compound, symmetry, system, method, remark, result
Pd1 V1, P4/mmm, -, PET-OMat-S (machine-learned potential), -, formation enthalpy -0.20 eV per atom
Al1 As2 Ga3 In1 Sb3, Cm, -, r2SCAN+rVV10, -, formation enthalpy -0.27 eV per atom
Ge1 Mo8 Si3, P422, -, HSE, -, cell volume per atom 14.4 A^3/atom
Cd2 Ge1 P4 Sn1, I-4, "+3.6% biaxial strain in the (100) plane, other dimensions held", DFT-LDA, -, calculated minimum direct band gap 0.204 eV
Au4 Nb1 V3, I4/mmm, -, PBEsol+SOC, "doubtful: the run may have ended in a false, metastable or unconverged electronic or spin state", net spin moment 0.00 μB per atom
Li2 O4 Rb2 Si1, C2/m, -, SCAN, -, me* 0.39 m_e
Al4 Fe1 Ni3, P4/mmm, -2.4% biaxial strain in the (100) plane, DFT-LDA, -, DOS near EF (about ±0.2 eV) 0.625 states/eV per atom
Hf3NbC4, Cmmm, -, HSE, -, formation enthalpy -0.99 eV per atom